[optB88-vdW//rev-vdW-DF2] the reaction ZrCpCl3* → Zr(cyclo[CCHCHCHCH])Cl3* + H* on Al-terminated D023-ZrAl3(110) (remark: this method puts whole depositions too far uphill): energy of reaction with all species adsorbed separately = -0.23 eV
[HSE06] HfZrO4 [Pc, monoclinic], Mg_Hf–W_Hf, polar orthorhombic phase, Hf and Zr in alternate (001) planes, charge -2, spin 1, about C1 symmetry, nucleus: Hf with 7 O at 2.05 to 2.25 Å, 3.53 Å from the atom with the most spin (remark: hardly checked against measurements for such a metal; the isotropic part lacks core polarization): smallest-magnitude principal value of the ¹⁷⁷Hf hyperfine tensor = 3.83 MHz, intermediate-magnitude principal value of the ¹⁷⁷Hf hyperfine tensor = 4.04 MHz, largest-magnitude principal value of the ¹⁷⁷Hf hyperfine tensor = 4.75 MHz